compound; system; theory; remark; carbon-13 contact hyperfine coupling [MHz]; dipolar part of the ¹³C hyperfine interaction, (A∥ − A_iso)/2 [MHz]
4H-silicon carbide; Si-site vacancy next to F substituting for C, 4H polytype, charge -2, spin 1/2, on the hexagonal site of Si and the quasi-cubic site of C, about C1 symmetry, nucleus: C with 4 Si at 1.88 to 1.92 Å, 2.91 Å from the atom with the most spin; r2SCAN on HSE06 geometries; in a test radical the isotropic part was over 25% off the all-electron value; 21.2; 3.87